Task: estimate the DFT-PBEsol result for Zn5CdB2P2O14 in P1.
Answer: average electron effective mass 0.44 m_e

Task: estimate the vdW-DF3-opt2 result for TiNiAl₆ in C2 (remark: doubtful: it includes the strain energy of another functional's geometry).
Answer: ΔE relative to the C2/m ordered structure (50% unlike pairs) -24.49 meV per atom